LiLuMo2O8 in P2
functional: r²SCAN
calculated bandgap: 3.04 eV
measured: LiLuMo2O8 (scheelite-type, I41/a): band gap = 3.58 eV

PbBr3 in Fm-3m
functional: HSE
calculated bandgap: 0.19 eV

Al4ErGe2Mo in R-3m
functional: r²SCAN
remark: 4f levels left out
calculated bandgap: 0.00 eV

AlCl3N4 in C2/c
functional: r2SCAN+D4
calculated bandgap: 4.75 eV